Crystal	Symmetry	Case	Functional	Remark	Result	experiment
BaSi2 (barium silicide)	P6/mmm	ε_[11-20] = -1%, uniaxial	HSE	-	electronic DOS in a window of about ±0.2 eV centered on the Fermi energy 0.493 states/eV per atom; average electron speed at the Fermi level 7.041 10⁵ m/s; strain energy -0.050 meV per atom; uniaxial stress (+ tensile, − compressive) -0.267 GPa	-
LiBaBi	P63/mmc	-	SOGGA11-X	-	calculated VBM–CBM gap 2.37 eV	-
K2ZnS2	Ibam	-	r²SCAN	-	average volume per atom 26.2 Å³/atom	-
Rb2Li2ThO4	C2/m	-	r2SCAN+D3(BJ)-ATM	without LO-TO splitting	highest optical phonon frequency at Γ 580 cm⁻¹	-
Sb3AsO2S4	Cm	-	r2SCAN+D3(BJ)	-	average volume per atom 21.1 Å³/atom	-
ReO3-type CaHfF6	-	-	r²SCAN	without LO-TO splitting	highest optical phonon frequency at Γ 641 cm⁻¹	-
Ba2AuSi	R3m	-	r²SCAN	-	calculated VBM–CBM gap 0.00 eV	-
beta1-Cu3Al	Fm-3m	ε_[111] = +0.75%, uniaxial	MS-PBEl	-	electronic DOS in a window of about ±0.2 eV centered on the Fermi energy 0.263 states/eV per atom; average electron speed at the Fermi level 11.92 10⁵ m/s; strain energy 0.196 meV per atom; uniaxial stress (+ tensile, − compressive) 2.180 GPa	-
Ca6NiPd2In3	Cmmm	-	HISS	-	calculated VBM–CBM gap 0.00 eV	-
CrFe4Cu	F-43m	-	HSEsol	-	calculated VBM–CBM gap 0.00 eV	-
ZnWF6	P312	-	MACE-MPA-0 (machine-learned potential)	without LO-TO splitting	highest optical phonon frequency at Γ 597 cm⁻¹	-
Sn2GePb5	P3m1	-	LAK	-	ΔEf 0.15 eV per atom	-
LuS2	C2/m	-	r²SCAN	-	calculated Eg (direct) 2.443 eV	-
W2N (ditungsten nitride)	R-3m	pressurized to 8 GPa	HSE	-	electronic DOS in a window of about ±0.2 eV centered on the Fermi energy 0.420 states/eV per atom; average electron speed at the Fermi level 4.864 10⁵ m/s	-
MgTl2S4	R-3m	-	rVV10	-	lowest q = 0 optical phonon frequency ν_opt (minus sign if imaginary) 21.69 cm⁻¹	-
RbNaMgO2	C2/c	pressurized to 20 GPa	HSE	-	calculated Eg (direct) 5.675 eV	-
Cd3HgSe2STe	Cm	-	HSE	-	highest phonon frequency at q = 0 for the cell used in the calculation 249.6 cm⁻¹; enthalpy of mixing ΔH_mix from the Cm end members Cd3HgSe3Te and Cd3HgS3Te 0.394 meV per atom	-
Cu2In	Cmcm	pressurized to 8 GPa	HISS	-	electronic DOS in a window of about ±0.2 eV centered on the Fermi energy 0.161 states/eV per atom	-
V4CrNi	P4/mmm	-	SCAN+rVV10	-	calculated VBM–CBM gap 0.00 eV	-
Sc2Se3 (scandium sesquiselenide)	Pnma	-	HSE	-	calculated Eg (direct) 0.920 eV	Sc2Se3 (Fddd): band gap 2.13 eV
In2Al5P3Bi4	R3m	-	GGA-PBEsol	-	lowest q = 0 optical phonon frequency ν_opt (minus sign if imaginary) 15.82 cm⁻¹	-
Ag2In2Se3S	Pm	ε_[010] = +1%, uniaxial	r²SCAN	-	distance from S to its farthest first-shell neighbor 2.504 Å; mean transverse strain ε_trans -0.404 %	-
BaMgAu2Al2	P-3m1	-	r2SCAN-L	-	electronic DOS in a window of about ±0.2 eV centered on the Fermi energy 0.415 states/eV per atom	-
BaRh2Sn2	I4/mmm	-	SevenNet-l3i5 (machine-learned potential)	-	C44 13.21 GPa; νH 0.391; longitudinal acoustic velocity (polycrystalline average) 3.014 km s⁻¹; aggregate shear-wave velocity VS 1.277 km s⁻¹; Debye temperature from elastic wave velocities 147.3 K	-